DFT results

Compound & Space group & Method & Bulk modulus B [GPa] \\
\hline
intermetallic Ca$_6$IrPt & P$\bar{3}$1c & r2SCAN & 27 \\
Pd6Cu5Ge & Cmmm & r2SCAN & 174 \\
Y$_8$Si$_5$As & I$\bar{4}$ & r2SCAN & 74 \\
strontium indium tantalum oxide (Sr$_2$InTaO$_6$) & C2/m & r2SCAN & 162 \\